[r2SCAN meta-GGA] MgNi2P(100) slab (Pnma), 9.6-Å-thick slab: calculated band gap = 0.00 eV
[HSE06 hybrid DFT] WMoO4, sheet: calculated band gap = 1.76 eV